Q: What does BLYP give for Ti2WRh (P4/mmm)?
A: The heat of formation is -0.51 eV/atom.

Task: estimate the HSE06 result for ZnCuHfSc (P4mm) (remark: doubtful: it includes the strain energy of another functional's geometry).
Answer: heat of formation -0.20 eV/atom

Task: estimate the HSE06 result for BiAg₄K₂As (Pmm2).
Answer: heat of formation -0.19 eV/atom

Q: What does WC give for BiCu₃S₄ (I4̄2m)?
A: The heat of formation is -0.22 eV/atom.